| Crystal | Symmetry | Case | Functional | Remark | Result |
|---|---|---|---|---|---|
| tetragonal ordered ZnSn0.5Si0.5N2 | I-4, no. 82 | Bi(Sn) center, 1/5 substitution | TASK | - | total spin moment ms of the cell 1 μB; maximum site-projected spin moment 0.103 μB |
| monoclinic Fe-Ir-Rh compound Fe2IrRh6 | C2/m, no. 12 | - | r²SCAN | - | magnetic moment 0.79 μB per atom |
| orthorhombic ordered Mg0.25Zn0.75O | Cmcm, no. 63 | - | r²SCAN | - | a 7.796 angstrom; length of lattice vector b 7.785 angstrom; unit-cell parameter c 6.505 angstrom |
| triclinic ordered HgS0.1Se0.1Te0.8 | P1, no. 1 | Sb(Te) center (site 7 of 8), 1/16 substitution | HSE06 | doubtful | total spin moment ms of the cell 0.000 μB; maximum site-projected spin moment 0.000 μB |